## orthorhombic NbTaTi₂O₈(010) surface [Immm, no. 71], thickness t = 9.9 Å
HSE06 results
remark: doubtful: it includes the strain energy of another functional's geometry
E_surf: 0.9 J/m^2

## tetragonal Hf₃Si [I4/mmm, no. 139], neutral point defect V_Hf (site 1 of 2), supercell of 36 atoms
r2SCAN results
density of states within about 0.4 eV of the Fermi energy: 0.750 states/eV per atom

## hexagonal Mn₂Ge [P6₃/mmc, no. 194], point defect Zn_Ge, on 1 of 12 sublattice sites
r²SCAN+rVV10 results
energy of substitution: 0.4 eV

## rhombohedral V₉Ta₄ [R-3m, no. 166], point defect Mn_V (6-fold site), on 1 of 36 sublattice sites
PBEsol results
energy of substitution: -0.7 eV

## In2BPAs2 [Imm2], neutral B vacancy, 30-atom cell
r2SCAN results
average outward displacement of the defect's nearest neighbors: 0.277 Å
largest host-atom relaxation distance: 0.503 Å

## monoclinic Ag₂AuBa₄(010) surface [C2/m, no. 12], thickness t = 12.0 Å
r²SCAN+SOC results
remark: doubtful: it includes the strain energy of another functional's geometry
E_surf: 0.5 J/m^2

## Ba4SrAu2O8 [I4/mmm], neutral Ba interstitial, 30-atom cell, from the pure elements
HSE06 results
remark: doubtful: it includes the strain energy of another functional's geometry
defect formation energy: 0.6 eV

## Pt₄La₄Sr, (100)-oriented slab, slab thickness of about 10 Å, indexed in the ordered cell, La atoms nearest the surface replaced with Y
r2SCAN results
density of states within about 0.2 eV of the Fermi energy: 0.654 states/eV per atom

## LaCuCoP2 [I-4m2], (100) surface, 5.9 Å film
HSEsol results
remark: doubtful: it includes the strain energy of another functional's geometry
E_surf: 1.3 J/m^2

## Y2Pt5Cu5 [Pmmm], neutral Pt-on-Cu antisite (next to 3 Cu and 5 Pt), 24-atom cell
r2SCAN results
average outward displacement of the defect's nearest neighbors: 0.053 Å
largest host-atom relaxation distance: 0.128 Å

## monoclinic AlGaB₂P₄(010) surface [Cm, no. 8], thickness t = 8.7 Å
r2SCAN results
electron affinity (EA): 4.6 eV

## Rb2InBiBr4Cl2 [P1]
HSE06 results
ΔE_mix vs. R3 Rb₂InBiCl₆ and R3 Rb₂InBiBr₆: 1.418 meV per atom